Calculated properties

When an inhibitor layer of butylamine (bound by BuNH2 → C4H10N* + ½ H2) on Cu (111), bare (A = 1.48 nm² per cell) is calculated with RPBE//r²SCAN+rVV10 (remark: r2SCAN+rVV10 missed its lab check on layers' densities and losses; the full layer is unfavourable at 200 °C and 100 Pa), the reaction energy per added molecule (from 5.4 to 6.1 per nm²) is 0.82 eV and the reaction energy per added molecule (from 6.1 to 6.7 per nm²) is 6.07 eV.